Q: What does DFT-PBE give for ScGaO3 (space group R3c) (-1% biaxial strain in the (0001) plane)?
A: The mean atomic volume is 10.9 A^3/atom.

Q: What does DFT (LDA) give for HfV3Si8 (space group Amm2)?
A: The density of states N(E) averaged over approximately E$_{F}$ ± 0.4 eV is 0.542 states/eV per atom.